Simulation summary

PBEsol gives a sheet of TiSe2 (remark: without LO-TO splitting) a highest-frequency Γ mode without LO–TO splitting of 310 cm^-1.
MACE-MPA-0 (machine-learned potential) predicts that tetragonal Ba2HfO4 [I4/mmm] (remark: without LO-TO splitting) has a highest-frequency Γ mode without LO–TO splitting of 522 cm^-1.
PET-MAD-S 1.6 (machine-learned potential) predicts that trigonal CuZnS2 [P3m1] (remark: without LO-TO splitting) has a highest-frequency Γ mode without LO–TO splitting of 322 cm^-1.
PET-OMat-S (machine-learned potential) predicts that RbVNiO6 [Imma] (remark: without LO-TO splitting) has a highest-frequency Γ mode without LO–TO splitting of 727 cm^-1.
PET-MAD-S 1.6 (machine-learned potential) predicts that tetragonal BaZrIn6 [P4/mmm] (remark: without LO-TO splitting) has a highest-frequency Γ mode without LO–TO splitting of 149 cm^-1.
PET-OMat-S (machine-learned potential) predicts that hexagonal Pd6Ge2Si [P-6] (remark: without LO-TO splitting) has a highest-frequency Γ mode without LO–TO splitting of 294 cm^-1.
PBEsol predicts that tetragonal Sr2ZrTiO6 [I4/m] (remark: without LO-TO splitting) has a highest-frequency Γ mode without LO–TO splitting of 807 cm^-1.
MACE-MPA-0 (machine-learned potential) gives tetragonal TiCrC2 [P4/mmm] (remark: not the ground state; without LO-TO splitting) a highest-frequency Γ mode without LO–TO splitting of 550 cm^-1.
PET-MAD-S 1.6 (machine-learned potential) gives tetragonal Al2AsN [P4/mmm] (-3% strain applied along the [100] axis) (remark: without LO-TO splitting) a highest-frequency Γ mode without LO–TO splitting of 498 cm^-1.
PBEsol gives trigonal MgZnO2 [P3m1] (remark: without LO-TO splitting) a highest-frequency Γ mode without LO–TO splitting of 536 cm^-1.
PBEsol predicts that Hg2STe [P3m1] (-2% uniaxial strain along [0001]) (remark: without LO-TO splitting) has a highest-frequency Γ mode without LO–TO splitting of 244 cm^-1.
PBE predicts that cubic NbRuSb [F-43m] (cell parameters taken from NbCoSb) (remark: without LO-TO splitting) has a highest-frequency Γ mode without LO–TO splitting of 272 cm^-1.
PET-OMat-S (machine-learned potential) predicts that monoclinic CoPdGeSi [Pm] (remark: without LO-TO splitting) has a highest-frequency Γ mode without LO–TO splitting of 368 cm^-1.
GFN1-xTB (tight binding) gives rhombohedral Ag3CuBr4 [R-3m] (remark: without LO-TO splitting) a highest-frequency Γ mode without LO–TO splitting of 155 cm^-1.
PBE predicts that hexagonal NbCu [P6_3/mmc] (remark: without LO-TO splitting) has a highest-frequency Γ mode without LO–TO splitting of 325 cm^-1.
Stillinger-Weber (force field) predicts that a sheet of WTeSe (remark: without LO-TO splitting) has a highest-frequency Γ mode without LO–TO splitting of 339 cm^-1.